Computed values

At the PBEsol level, NaInSe2 in R-3m (+2.4% axial strain in the [1-100] direction) (remark: without LO-TO splitting) shows a highest phonon wavenumber at q = 0 (without LO–TO splitting) of 198 cm⁻¹.
According to PBE, YSc4N5 in Immm (-1.5% (001) biaxial strain) has a lattice constant a of 3.194 Å, a b-axis length of 4.542 Å, a c-axis lattice parameter of 16.37 Å, a mass density of 4.736 g/cm3, an average distance from each atom to its closest neighbor of 2.240 Å and a shortest N–neighbor distance in the first coordination shell of 2.226 Å.
According to GLLB-SC, ordered Sn0.75Si0.25O2 in P2/m has a calculated bandgap of 3.18 eV.
According to LDA, InGa2AlSb4 in Pmm2 (-2.4% (001) biaxial strain) has a mean atomic volume of 29.0 Å³ per atom.